Re substituting for Mo at the Σ5 (310)[001] symmetric tilt grain boundary in bcc Mo, one Re atom per 0.31 nm² of boundary, pulled along its normal at 0 K with the lateral lattice held, 52-site bicrystal 5.2 Å across at its narrowest with boundaries 13 Å apart, strain counted from the clean bicrystal's length by DFT-r2SCAN → distance between the Mo-Mo neighbours that the load stretches most (at 0% strain) 2.65 Å, distance from the center of the largest void to the nearest nucleus at 0% strain 2.2 Å